First-principles data

formula & symmetry & system & theory & remark & result \\
\hline
Ca4GdSe5 & I4/m & temperature: 300, mass of: Gd, mass: 40.1 & Boltzmann equation in r²SCAN, with Gd's mass set to 40.1 & without scattering by electrons or spins; metallic, and in good metals electrons carry most of the heat; the lattice part leaves out scattering by electrons, so may be too high & directionally averaged κ$_L$ at 300 K from the r2SCAN phonon BTE with one element's mass altered 16.43 W/m-K; phonon thermal conductivity κ$_{ph}$ in the highest-κ direction at 300 K, from the Boltzmann equation with r2SCAN and a modified mass for one element 17.61 W/m-K; lattice thermal conductivity along the least conductive direction at 300 K (BTE, r2SCAN, one element's atomic mass modified) 15.83 W/m-K; κ$_{lat}$ anisotropy ratio (max/min) at 300 K from the r2SCAN phonon BTE with mass substitution on a single element 1.11; r2SCAN BTE isotope-pure κ$_{ph}$ at T = 300 K, averaged over directions, with one element assigned a different mass 17.97 W/m-K; lattice thermal conductivity along the a axis at 300 K from the Boltzmann transport equation in r2SCAN with the atomic mass of one element changed 15.83 W/m-K \\
O9 Rb2 Si3 Ti1 & P6$_3$/m & temperature: 300, mass of: Rb, mass: 10.0 & Boltzmann equation in r²SCAN, with Rb's mass set to 10 & - & directionally averaged κ$_L$ at 300 K from the r2SCAN phonon BTE with one element's mass altered 3.69 W/m-K; phonon thermal conductivity κ$_{ph}$ in the highest-κ direction at 300 K, from the Boltzmann equation with r2SCAN and a modified mass for one element 4.81 W/m-K; lattice thermal conductivity along the least conductive direction at 300 K (BTE, r2SCAN, one element's atomic mass modified) 3.13 W/m-K; κ$_{lat}$ anisotropy ratio (max/min) at 300 K from the r2SCAN phonon BTE with mass substitution on a single element 1.54; r2SCAN BTE isotope-pure κ$_{ph}$ at T = 300 K, averaged over directions, with one element assigned a different mass 3.71 W/m-K; mean relative phonon linewidth at 300 K (BTE, r2SCAN, one element's mass changed) 2.23 % \\
defect chalcopyrite ZnGa$_2$S$_4$ & - & temperature: 300, mass of: Zn, mass: 200.6 & Boltzmann equation in r²SCAN, with Zn's mass set to 200.6 & - & directionally averaged κ$_L$ at 300 K from the r2SCAN phonon BTE with one element's mass altered 9.49 W/m-K; phonon thermal conductivity κ$_{ph}$ in the highest-κ direction at 300 K, from the Boltzmann equation with r2SCAN and a modified mass for one element 9.91 W/m-K; lattice thermal conductivity along the least conductive direction at 300 K (BTE, r2SCAN, one element's atomic mass modified) 9.28 W/m-K; κ$_{lat}$ anisotropy ratio (max/min) at 300 K from the r2SCAN phonon BTE with mass substitution on a single element 1.07; r2SCAN BTE isotope-pure κ$_{ph}$ at T = 300 K, averaged over directions, with one element assigned a different mass 10.53 W/m-K; mean relative phonon linewidth at 300 K (BTE, r2SCAN, one element's mass changed) 0.83 % \\
Bi2 Mn1 Se4 & C2/m & temperature: 300, mass of: Bi, mass: 121.8 & Boltzmann equation in r²SCAN+rVV10, with Bi's mass set to 121.8 & without scattering by spins & directionally averaged κ$_L$ at 300 K from the r2SCAN phonon BTE with one element's mass altered 1.16 W/m-K; phonon thermal conductivity κ$_{ph}$ in the highest-κ direction at 300 K, from the Boltzmann equation with r2SCAN and a modified mass for one element 1.74 W/m-K; lattice thermal conductivity along the least conductive direction at 300 K (BTE, r2SCAN, one element's atomic mass modified) 0.64 W/m-K; κ$_{lat}$ anisotropy ratio (max/min) at 300 K from the r2SCAN phonon BTE with mass substitution on a single element 2.72; r2SCAN BTE isotope-pure κ$_{ph}$ at T = 300 K, averaged over directions, with one element assigned a different mass 1.17 W/m-K; lattice thermal conductivity along the a axis at 300 K from the Boltzmann transport equation in r2SCAN with the atomic mass of one element changed 1.08 W/m-K \\
In1 O6 Y3 & Cmc2$_1$ & temperature: 300, mass of: In, mass: 27.0 & Boltzmann equation in r²SCAN, with In's mass set to 27 & - & directionally averaged κ$_L$ at 300 K from the r2SCAN phonon BTE with one element's mass altered 4.44 W/m-K; phonon thermal conductivity κ$_{ph}$ in the highest-κ direction at 300 K, from the Boltzmann equation with r2SCAN and a modified mass for one element 5.89 W/m-K; lattice thermal conductivity along the least conductive direction at 300 K (BTE, r2SCAN, one element's atomic mass modified) 3.61 W/m-K; κ$_{lat}$ anisotropy ratio (max/min) at 300 K from the r2SCAN phonon BTE with mass substitution on a single element 1.63; r2SCAN BTE isotope-pure κ$_{ph}$ at T = 300 K, averaged over directions, with one element assigned a different mass 4.44 W/m-K; mean relative phonon linewidth at 300 K (BTE, r2SCAN, one element's mass changed) 2.10 % \\
dolomite CaMg(CO3)2 & R-3 & temperature: 300, mass of: Ca, mass: 87.6 & Boltzmann equation in r²SCAN, with Ca's mass set to 87.6 & - & directionally averaged κ$_L$ at 300 K from the r2SCAN phonon BTE with one element's mass altered 5.72 W/m-K; phonon thermal conductivity κ$_{ph}$ in the highest-κ direction at 300 K, from the Boltzmann equation with r2SCAN and a modified mass for one element 6.07 W/m-K; lattice thermal conductivity along the least conductive direction at 300 K (BTE, r2SCAN, one element's atomic mass modified) 5.01 W/m-K; κ$_{lat}$ anisotropy ratio (max/min) at 300 K from the r2SCAN phonon BTE with mass substitution on a single element 1.21; r2SCAN BTE isotope-pure κ$_{ph}$ at T = 300 K, averaged over directions, with one element assigned a different mass 5.77 W/m-K; mean relative phonon linewidth at 300 K (BTE, r2SCAN, one element's mass changed) 2.02 % \\
Dy2 S2 Te1 & Immm & temperature: 300, mass of: S, mass: 79.0 & Boltzmann equation in r²SCAN, with S's mass set to 79 & - & directionally averaged κ$_L$ at 300 K from the r2SCAN phonon BTE with one element's mass altered 3.50 W/m-K; phonon thermal conductivity κ$_{ph}$ in the highest-κ direction at 300 K, from the Boltzmann equation with r2SCAN and a modified mass for one element 4.29 W/m-K; lattice thermal conductivity along the least conductive direction at 300 K (BTE, r2SCAN, one element's atomic mass modified) 2.14 W/m-K; κ$_{lat}$ anisotropy ratio (max/min) at 300 K from the r2SCAN phonon BTE with mass substitution on a single element 2.00; r2SCAN BTE isotope-pure κ$_{ph}$ at T = 300 K, averaged over directions, with one element assigned a different mass 3.53 W/m-K; mean relative phonon linewidth at 300 K (BTE, r2SCAN, one element's mass changed) 3.41 % \\
CuGaTeS & Cc & temperature: 300, mass of: Te, mass: 32.1 & Boltzmann equation in r²SCAN, with Te's mass set to 32.1 & - & directionally averaged κ$_L$ at 300 K from the r2SCAN phonon BTE with one element's mass altered 8.81 W/m-K; phonon thermal conductivity κ$_{ph}$ in the highest-κ direction at 300 K, from the Boltzmann equation with r2SCAN and a modified mass for one element 9.60 W/m-K; lattice thermal conductivity along the least conductive direction at 300 K (BTE, r2SCAN, one element's atomic mass modified) 8.07 W/m-K; κ$_{lat}$ anisotropy ratio (max/min) at 300 K from the r2SCAN phonon BTE with mass substitution on a single element 1.19; r2SCAN BTE isotope-pure κ$_{ph}$ at T = 300 K, averaged over directions, with one element assigned a different mass 8.87 W/m-K; mean relative phonon linewidth at 300 K (BTE, r2SCAN, one element's mass changed) 2.06 % \\
Ag1 Ga1 Mg2 Te4 & I$\bar{4}$2m & temperature: 300, mass of: Ag, mass: 24.3 & Boltzmann equation in r²SCAN, with Ag's mass set to 24.3 & - & directionally averaged κ$_L$ at 300 K from the r2SCAN phonon BTE with one element's mass altered 6.05 W/m-K; phonon thermal conductivity κ$_{ph}$ in the highest-κ direction at 300 K, from the Boltzmann equation with r2SCAN and a modified mass for one element 6.06 W/m-K; lattice thermal conductivity along the least conductive direction at 300 K (BTE, r2SCAN, one element's atomic mass modified) 6.04 W/m-K; κ$_{lat}$ anisotropy ratio (max/min) at 300 K from the r2SCAN phonon BTE with mass substitution on a single element 1.00; r2SCAN BTE isotope-pure κ$_{ph}$ at T = 300 K, averaged over directions, with one element assigned a different mass 6.18 W/m-K; mean relative phonon linewidth at 300 K (BTE, r2SCAN, one element's mass changed) 2.30 % \\
CaMgGeO4 & Pnma & temperature: 300, mass of: Mg, mass: 40.1 & Boltzmann equation in r²SCAN, with Mg's mass set to 40.1 & - & directionally averaged κ$_L$ at 300 K from the r2SCAN phonon BTE with one element's mass altered 6.62 W/m-K; phonon thermal conductivity κ$_{ph}$ in the highest-κ direction at 300 K, from the Boltzmann equation with r2SCAN and a modified mass for one element 8.00 W/m-K; lattice thermal conductivity along the least conductive direction at 300 K (BTE, r2SCAN, one element's atomic mass modified) 4.79 W/m-K; κ$_{lat}$ anisotropy ratio (max/min) at 300 K from the r2SCAN phonon BTE with mass substitution on a single element 1.67; r2SCAN BTE isotope-pure κ$_{ph}$ at T = 300 K, averaged over directions, with one element assigned a different mass 6.74 W/m-K; mean relative phonon linewidth at 300 K (BTE, r2SCAN, one element's mass changed) 1.83 % \\
Na3OI & Pm-3m & temperature: 300, mass of: I, mass: 79.9 & Boltzmann equation in r²SCAN, with I's mass set to 79.9 & - & directionally averaged κ$_L$ at 300 K from the r2SCAN phonon BTE with one element's mass altered 2.76 W/m-K; phonon thermal conductivity κ$_{ph}$ in the highest-κ direction at 300 K, from the Boltzmann equation with r2SCAN and a modified mass for one element 2.76 W/m-K; lattice thermal conductivity along the least conductive direction at 300 K (BTE, r2SCAN, one element's atomic mass modified) 2.76 W/m-K; κ$_{lat}$ anisotropy ratio (max/min) at 300 K from the r2SCAN phonon BTE with mass substitution on a single element 1.00; r2SCAN BTE isotope-pure κ$_{ph}$ at T = 300 K, averaged over directions, with one element assigned a different mass 2.76 W/m-K; mean relative phonon linewidth at 300 K (BTE, r2SCAN, one element's mass changed) 3.25 % \\
Ba1 O6 W2 & C2/m & temperature: 300, mass of: Ba, mass: 24.0 & Boltzmann equation in r²SCAN, with Ba's mass set to 24 & - & directionally averaged κ$_L$ at 300 K from the r2SCAN phonon BTE with one element's mass altered 6.14 W/m-K; phonon thermal conductivity κ$_{ph}$ in the highest-κ direction at 300 K, from the Boltzmann equation with r2SCAN and a modified mass for one element 7.79 W/m-K; lattice thermal conductivity along the least conductive direction at 300 K (BTE, r2SCAN, one element's atomic mass modified) 3.46 W/m-K; κ$_{lat}$ anisotropy ratio (max/min) at 300 K from the r2SCAN phonon BTE with mass substitution on a single element 2.25; r2SCAN BTE isotope-pure κ$_{ph}$ at T = 300 K, averaged over directions, with one element assigned a different mass 6.16 W/m-K; mean relative phonon linewidth at 300 K (BTE, r2SCAN, one element's mass changed) 2.04 % \\
S1 Se2 Sr3 & Cc & temperature: 300, grain: 20, mass of: Sr, mass: 24.3 & Boltzmann equation in r²SCAN+rVV10, with Sr's mass set to 24.3 & - & directionally averaged κ$_L$ at 300 K from the r2SCAN phonon BTE with one element's mass altered 2.24 W/m-K; phonon thermal conductivity κ$_{ph}$ in the highest-κ direction at 300 K, from the Boltzmann equation with r2SCAN and a modified mass for one element 2.39 W/m-K; lattice thermal conductivity along the least conductive direction at 300 K (BTE, r2SCAN, one element's atomic mass modified) 2.05 W/m-K; κ$_{lat}$ anisotropy ratio (max/min) at 300 K from the r2SCAN phonon BTE with mass substitution on a single element 1.17; r2SCAN BTE isotope-pure κ$_{ph}$ at T = 300 K, averaged over directions, with one element assigned a different mass 2.26 W/m-K; mean relative phonon linewidth at 300 K (BTE, r2SCAN, one element's mass changed) 1.92 % \\
K2AgP & Cmcm & temperature: 300, mass of: K, mass: 23.0 & Boltzmann equation in r²SCAN, with K's mass set to 23 & - & directionally averaged κ$_L$ at 300 K from the r2SCAN phonon BTE with one element's mass altered 1.87 W/m-K; phonon thermal conductivity κ$_{ph}$ in the highest-κ direction at 300 K, from the Boltzmann equation with r2SCAN and a modified mass for one element 2.19 W/m-K; lattice thermal conductivity along the least conductive direction at 300 K (BTE, r2SCAN, one element's atomic mass modified) 1.54 W/m-K; κ$_{lat}$ anisotropy ratio (max/min) at 300 K from the r2SCAN phonon BTE with mass substitution on a single element 1.42; r2SCAN BTE isotope-pure κ$_{ph}$ at T = 300 K, averaged over directions, with one element assigned a different mass 1.88 W/m-K; mean relative phonon linewidth at 300 K (BTE, r2SCAN, one element's mass changed) 3.34 % \\
SmAsO4 & I41/a & temperature: 300, mass of: Sm, mass: 49.0 & Boltzmann equation in r²SCAN, with Sm's mass set to 49 & - & directionally averaged κ$_L$ at 300 K from the r2SCAN phonon BTE with one element's mass altered 11.36 W/m-K; phonon thermal conductivity κ$_{ph}$ in the highest-κ direction at 300 K, from the Boltzmann equation with r2SCAN and a modified mass for one element 12.40 W/m-K; lattice thermal conductivity along the least conductive direction at 300 K (BTE, r2SCAN, one element's atomic mass modified) 9.28 W/m-K; κ$_{lat}$ anisotropy ratio (max/min) at 300 K from the r2SCAN phonon BTE with mass substitution on a single element 1.34; r2SCAN BTE isotope-pure κ$_{ph}$ at T = 300 K, averaged over directions, with one element assigned a different mass 11.41 W/m-K; mean relative phonon linewidth at 300 K (BTE, r2SCAN, one element's mass changed) 1.09 % \\
calcium ferrite-type CaAl$_2$O$_4$ & Pnma & temperature: 300, mass of: Al, mass: 69.7 & Boltzmann equation in r²SCAN, with Al's mass set to 69.7 & - & directionally averaged κ$_L$ at 300 K from the r2SCAN phonon BTE with one element's mass altered 12.01 W/m-K; phonon thermal conductivity κ$_{ph}$ in the highest-κ direction at 300 K, from the Boltzmann equation with r2SCAN and a modified mass for one element 16.89 W/m-K; lattice thermal conductivity along the least conductive direction at 300 K (BTE, r2SCAN, one element's atomic mass modified) 9.46 W/m-K; κ$_{lat}$ anisotropy ratio (max/min) at 300 K from the r2SCAN phonon BTE with mass substitution on a single element 1.78; r2SCAN BTE isotope-pure κ$_{ph}$ at T = 300 K, averaged over directions, with one element assigned a different mass 12.09 W/m-K; mean relative phonon linewidth at 300 K (BTE, r2SCAN, one element's mass changed) 1.50 % \\
Na1 Sb1 & P2$_1$/c & temperature: 300, mass of: Na, mass: 1.0 & Boltzmann equation in r²SCAN, with Na's mass set to 1 & - & directionally averaged κ$_L$ at 300 K from the r2SCAN phonon BTE with one element's mass altered 1.53 W/m-K; phonon thermal conductivity κ$_{ph}$ in the highest-κ direction at 300 K, from the Boltzmann equation with r2SCAN and a modified mass for one element 2.35 W/m-K; lattice thermal conductivity along the least conductive direction at 300 K (BTE, r2SCAN, one element's atomic mass modified) 1.07 W/m-K; κ$_{lat}$ anisotropy ratio (max/min) at 300 K from the r2SCAN phonon BTE with mass substitution on a single element 2.19; r2SCAN BTE isotope-pure κ$_{ph}$ at T = 300 K, averaged over directions, with one element assigned a different mass 1.54 W/m-K; mean relative phonon linewidth at 300 K (BTE, r2SCAN, one element's mass changed) 7.89 % \\
O5 Sc2 Sr2 & Ima2 & temperature: 300, mass of: Sr, mass: 137.3 & Boltzmann equation in r²SCAN, with Sr's mass set to 137.3 & - & directionally averaged κ$_L$ at 300 K from the r2SCAN phonon BTE with one element's mass altered 3.12 W/m-K; phonon thermal conductivity κ$_{ph}$ in the highest-κ direction at 300 K, from the Boltzmann equation with r2SCAN and a modified mass for one element 3.41 W/m-K; lattice thermal conductivity along the least conductive direction at 300 K (BTE, r2SCAN, one element's atomic mass modified) 2.85 W/m-K; κ$_{lat}$ anisotropy ratio (max/min) at 300 K from the r2SCAN phonon BTE with mass substitution on a single element 1.19; r2SCAN BTE isotope-pure κ$_{ph}$ at T = 300 K, averaged over directions, with one element assigned a different mass 3.12 W/m-K; mean relative phonon linewidth at 300 K (BTE, r2SCAN, one element's mass changed) 3.55 % \\
AgZnInS3 & Cm & temperature: 300, mass of: S, mass: 79.0 & Boltzmann equation in r²SCAN+rVV10, with S's mass set to 79 & - & directionally averaged κ$_L$ at 300 K from the r2SCAN phonon BTE with one element's mass altered 1.73 W/m-K; phonon thermal conductivity κ$_{ph}$ in the highest-κ direction at 300 K, from the Boltzmann equation with r2SCAN and a modified mass for one element 2.19 W/m-K; lattice thermal conductivity along the least conductive direction at 300 K (BTE, r2SCAN, one element's atomic mass modified) 1.37 W/m-K; κ$_{lat}$ anisotropy ratio (max/min) at 300 K from the r2SCAN phonon BTE with mass substitution on a single element 1.61; r2SCAN BTE isotope-pure κ$_{ph}$ at T = 300 K, averaged over directions, with one element assigned a different mass 1.74 W/m-K; mean relative phonon linewidth at 300 K (BTE, r2SCAN, one element's mass changed) 3.79 % \\
Cd2 Ge1 S4 & I$\bar{4}$2m & temperature: 300, mass of: Cd, mass: 200.6 & Boltzmann equation in r²SCAN, with Cd's mass set to 200.6 & - & directionally averaged κ$_L$ at 300 K from the r2SCAN phonon BTE with one element's mass altered 3.68 W/m-K; phonon thermal conductivity κ$_{ph}$ in the highest-κ direction at 300 K, from the Boltzmann equation with r2SCAN and a modified mass for one element 4.43 W/m-K; lattice thermal conductivity along the least conductive direction at 300 K (BTE, r2SCAN, one element's atomic mass modified) 3.31 W/m-K; κ$_{lat}$ anisotropy ratio (max/min) at 300 K from the r2SCAN phonon BTE with mass substitution on a single element 1.34; r2SCAN BTE isotope-pure κ$_{ph}$ at T = 300 K, averaged over directions, with one element assigned a different mass 3.75 W/m-K; mean relative phonon linewidth at 300 K (BTE, r2SCAN, one element's mass changed) 1.67 % \\
MgCd4Se5 & I-4 & temperature: 300, grain: 20, mass of: Mg, mass: 112.4 & Boltzmann equation in r²SCAN+rVV10, with Mg's mass set to 112.4 & - & directionally averaged κ$_L$ at 300 K from the r2SCAN phonon BTE with one element's mass altered 5.86 W/m-K; phonon thermal conductivity κ$_{ph}$ in the highest-κ direction at 300 K, from the Boltzmann equation with r2SCAN and a modified mass for one element 6.21 W/m-K; lattice thermal conductivity along the least conductive direction at 300 K (BTE, r2SCAN, one element's atomic mass modified) 5.15 W/m-K; κ$_{lat}$ anisotropy ratio (max/min) at 300 K from the r2SCAN phonon BTE with mass substitution on a single element 1.21; r2SCAN BTE isotope-pure κ$_{ph}$ at T = 300 K, averaged over directions, with one element assigned a different mass 5.95 W/m-K; mean relative phonon linewidth at 300 K (BTE, r2SCAN, one element's mass changed) 2.34 % \\
Ca1 Mg5 O6 & C2/m & temperature: 300, mass of: Ca, mass: 87.6 & Boltzmann equation in r²SCAN, with Ca's mass set to 87.6 & - & directionally averaged κ$_L$ at 300 K from the r2SCAN phonon BTE with one element's mass altered 10.47 W/m-K; phonon thermal conductivity κ$_{ph}$ in the highest-κ direction at 300 K, from the Boltzmann equation with r2SCAN and a modified mass for one element 11.29 W/m-K; lattice thermal conductivity along the least conductive direction at 300 K (BTE, r2SCAN, one element's atomic mass modified) 9.62 W/m-K; κ$_{lat}$ anisotropy ratio (max/min) at 300 K from the r2SCAN phonon BTE with mass substitution on a single element 1.17; r2SCAN BTE isotope-pure κ$_{ph}$ at T = 300 K, averaged over directions, with one element assigned a different mass 10.72 W/m-K; mean relative phonon linewidth at 300 K (BTE, r2SCAN, one element's mass changed) 1.40 % \\
chalcopyrite ZnGeP2 & I-42d & temperature: 300, mass of: Zn, mass: 9.0 & Boltzmann equation in r²SCAN, with Zn's mass set to 9 & - & directionally averaged κ$_L$ at 300 K from the r2SCAN phonon BTE with one element's mass altered 50.67 W/m-K; phonon thermal conductivity κ$_{ph}$ in the highest-κ direction at 300 K, from the Boltzmann equation with r2SCAN and a modified mass for one element 50.97 W/m-K; lattice thermal conductivity along the least conductive direction at 300 K (BTE, r2SCAN, one element's atomic mass modified) 50.53 W/m-K; κ$_{lat}$ anisotropy ratio (max/min) at 300 K from the r2SCAN phonon BTE with mass substitution on a single element 1.01; r2SCAN BTE isotope-pure κ$_{ph}$ at T = 300 K, averaged over directions, with one element assigned a different mass 58.03 W/m-K; mean relative phonon linewidth at 300 K (BTE, r2SCAN, one element's mass changed) 0.36 % \\
Ga2 O5 Si1 & P$\bar{1}$ & temperature: 300, grain: 20, mass of: Si, mass: 72.6 & Boltzmann equation in r²SCAN, with Si's mass set to 72.6 & - & directionally averaged κ$_L$ at 300 K from the r2SCAN phonon BTE with one element's mass altered 8.39 W/m-K; phonon thermal conductivity κ$_{ph}$ in the highest-κ direction at 300 K, from the Boltzmann equation with r2SCAN and a modified mass for one element 9.73 W/m-K; lattice thermal conductivity along the least conductive direction at 300 K (BTE, r2SCAN, one element's atomic mass modified) 7.10 W/m-K; κ$_{lat}$ anisotropy ratio (max/min) at 300 K from the r2SCAN phonon BTE with mass substitution on a single element 1.37; r2SCAN BTE isotope-pure κ$_{ph}$ at T = 300 K, averaged over directions, with one element assigned a different mass 8.43 W/m-K; mean relative phonon linewidth at 300 K (BTE, r2SCAN, one element's mass changed) 1.71 % \\